At the HSE06 ΔSCF on r2SCAN+rVV10 geometries level, a surface Hf atom (bonded to 5 O, and to 2 O of the adsorbate; 0.9 Å below the adsorbate-free surface's top heavy atom; one of 2 alike) beside reacted O3 (split into O2 (on Hf) and O (on Hf and O)) on bare (001) surface of monoclinic HfO2 (areal coverage of 0.95 per square nanometer) (remark: its lab check passed, but had no case like this; the surface is metastable, as it has a lower form; its calibration, in a metal, may not carry over; other products may be lower; less sure for a transition metal in a compound) shows a Hf 4f7/2 core ionization energy (relative to the vacuum level of the surface with no adsorbate, calibrated using one experimental peak) of 22.17 eV.